DFT results

## Hf2Sb in I4/mmm, neutral hafnium vacancy
r2SCAN results
vacancy-induced change in total magnetic moment: 0.00 μB

## Sc3InO6 in Pcca
r2SCAN results
theoretical VBM–CBM gap: 3.87 eV